{"formula": "Hf4Zr3N8", "sg": "C2/m", "case": "substitutional scandium impurity at the zirconium site (site 2 of 2), on 1 of 6 sublattice sites", "xc": "HSE06", "remark": "doubtful", "substitution energy [eV]": -0.45}
{"formula": "stannite Ag2ZnSnS4", "case": "substitutional lead impurity at the silver site, on 1 of 8 sublattice sites", "xc": "vdW-DF2", "remark": "doubtful: it includes the strain energy of another functional's geometry", "substitution energy [eV]": -0.16}
{"formula": "Au2Cu2SnBi", "sg": "I4mm", "case": "Ni substituting for Au (next to 1 Au, 4 Bi, 4 Cu and 1 Sn), 1 in 10", "xc": "HSE06", "substitution energy [eV]": 0.12}
{"formula": "MgCdZn2Se4", "sg": "Pmm2", "case": "substitutional mercury impurity at the magnesium site, on 1 of 4 sublattice sites", "xc": "MS-B86bl", "remark": "doubtful: it includes the strain energy of another functional's geometry", "substitution energy [eV]": 2.25}
{"formula": "Ag2HfCl6", "case": "substitutional lead impurity at the silver site in a sheet, on 1 of 8 sublattice sites", "xc": "HSE06", "remark": "doubtful: it includes the strain energy of another functional's geometry", "substitution energy [eV]": 0.95}
{"formula": "La2IrPt3Ga4", "sg": "C222", "case": "substitutional silicon impurity at the gallium site (site 3 of 3), on 1 of 12 sublattice sites", "xc": "PBEsol", "substitution energy [eV]": -0.91}
{"formula": "InGa5Al2N8", "sg": "P-4m2", "case": "O substituting for N (next to 1 Al and 3 Ga), 1 in 16", "xc": "r²SCAN+D4", "remark": "doubtful", "substitution energy [eV]": -0.72}
{"formula": "Sr2Cu3Ga4Ge", "sg": "P-4m2", "case": "substitutional tin impurity at the germanium site, on 1 of 4 sublattice sites", "xc": "MACE-MPA-0 (machine-learned potential)", "substitution energy [eV]": 0.09}
{"formula": "CaLaPt4Sn2", "sg": "P-6m2", "case": "substitutional cadmium impurity at the tin site, on 1 of 8 sublattice sites", "xc": "PET-OMat-S (machine-learned potential)", "substitution energy [eV]": 0.65}
{"formula": "BaGaAl", "sg": "P4/nmm", "case": "substitutional mercury impurity at the gallium site, on 1 of 8 sublattice sites", "xc": "r²SCAN+D3(BJ)-ATM", "substitution energy [eV]": 0.29}
{"formula": "GaAl3As4", "sg": "I-42m", "case": "Zn substituting for Al (site 1 of 2), 1 in 15", "xc": "WC", "remark": "doubtful: it includes the strain energy of another functional's geometry", "substitution energy [eV]": 1.14}
{"formula": "monoclinic InVO4", "sg": "C2/m", "case": "substitutional phosphorus impurity at the oxygen site (site 1 of 5), on 1 of 32 sublattice sites", "xc": "r2SCAN", "substitution energy [eV]": 6.38}
{"formula": "Ca2RuIr3Si4", "sg": "P-4m2", "case": "substitutional strontium impurity at the calcium site, on 1 of 8 sublattice sites", "xc": "LDA", "remark": "doubtful: it includes the strain energy of another functional's geometry", "substitution energy [eV]": 0.40}
{"formula": "V3Co", "sg": "Pm-3n", "case": "Rh substituting for Co, 1 in 8", "xc": "HSE06", "substitution energy [eV]": -1.42}
{"formula": "NbRhPtCu", "sg": "I-4m2", "case": "substitutional palladium impurity at the rhodium site, on 1 of 8 sublattice sites", "xc": "PBEsol", "substitution energy [eV]": 0.12}
{"formula": "MgVGaO4", "sg": "Imma", "case": "substitutional nickel impurity at the vanadium site, on 1 of 4 sublattice sites", "xc": "PBEsol", "substitution energy [eV]": 2.92}
{"formula": "stannite Cu2ZnGeSe4", "sg": "I-42m", "case": "Ti substituting for Ge, 1 in 4", "xc": "MACE-MPA-0 (machine-learned potential)", "substitution energy [eV]": -1.93}
{"formula": "TiMo5Al2", "sg": "P-4m2", "case": "substitutional cadmium impurity at the aluminum site, on 1 of 8 sublattice sites", "xc": "SevenNet-0 (machine-learned potential)", "substitution energy [eV]": 1.60}
{"formula": "La2RuNi3", "sg": "R-3m", "case": "substitutional yttrium impurity at the lanthanum site, on 1 of 8 sublattice sites", "xc": "PET-OMAD-S (machine-learned potential)", "substitution energy [eV]": 0.15}
{"formula": "Y3Zn4Al7", "sg": "C2/m", "case": "substitutional mercury impurity at the zinc site (9-fold site), on 1 of 12 sublattice sites", "xc": "PBEsol", "substitution energy [eV]": 0.10}
{"formula": "HfSeTe", "sg": "Cm", "case": "substitutional iodine impurity at the tellurium site (site 4 of 5), on 1 of 10 sublattice sites", "xc": "PET-MAD-S 1.6 (machine-learned potential)", "remark": "doubtful: it includes the strain energy of another functional's geometry", "substitution energy [eV]": -0.38}
{"formula": "RbAuZnS2", "sg": "C2/m", "case": "Br substituting for S, 1 in 12", "xc": "r²SCAN+D3(BJ)-ATM", "substitution energy [eV]": 1.35}
{"formula": "ordered Si0.5Ge0.5", "sg": "P1", "case": "substitutional bismuth impurity at the silicon site (site 6 of 7), on 1 of 14 sublattice sites", "xc": "mBEEF", "remark": "doubtful: it includes the strain energy of another functional's geometry", "substitution energy [eV]": 1.74}
{"formula": "Rh3Sn", "sg": "I4/mmm", "case": "substitutional bismuth impurity at the tin site, on 1 of 8 sublattice sites", "xc": "LDA", "remark": "doubtful: it includes the strain energy of another functional's geometry", "substitution energy [eV]": 1.50}
{"formula": "BaAu2Sn", "sg": "P63/mmc", "case": "substitutional lead impurity at the tin site, on 1 of 8 sublattice sites", "xc": "MACE-MPA-0 (machine-learned potential)", "substitution energy [eV]": 0.35}
{"formula": "TaW2MoP4", "sg": "P3m1", "case": "substitutional sulfur impurity at the phosphorus site (next to 3 Mo and 3 W), on 1 of 16 sublattice sites", "xc": "MS-B86bl", "remark": "doubtful: it includes the strain energy of another functional's geometry", "substitution energy [eV]": 1.06}
{"formula": "vacancy-ordered double perovskite Rb2PdI6", "case": "substitutional barium impurity at the rubidium site, on 1 of 8 sublattice sites", "xc": "HSE06", "remark": "doubtful", "substitution energy [eV]": -2.50}
{"formula": "Hf2V3Rh", "sg": "R-3m", "case": "substitutional yttrium impurity at the hafnium site, on 1 of 8 sublattice sites", "xc": "r2SCAN", "substitution energy [eV]": 1.35}
{"formula": "ordered Ga0.75Al0.25N", "sg": "R3m", "case": "substitutional carbon impurity at the nitrogen site (site 4 of 4), on 1 of 16 sublattice sites", "xc": "r²SCAN+D3(BJ)", "substitution energy [eV]": 4.64}
{"formula": "Cd4SSe2Te", "sg": "Pma2", "case": "substitutional bismuth impurity at the cadmium site (next to 1 S, 1 Se and 2 Te), on 1 of 16 sublattice sites", "xc": "HSE06", "substitution energy [eV]": 2.45}
{"formula": "ordered Ge2.5Si4.5C", "sg": "Cm", "case": "substitutional lead impurity at the silicon site (site 6 of 9), on 1 of 27 sublattice sites", "xc": "r2SCAN", "substitution energy [eV]": 1.67}
{"formula": "Fe2GaSi", "sg": "P4/mmm", "case": "Co substituting for Fe, 1 in 16", "xc": "MACE-MPA-0 (machine-learned potential)", "substitution energy [eV]": -0.38}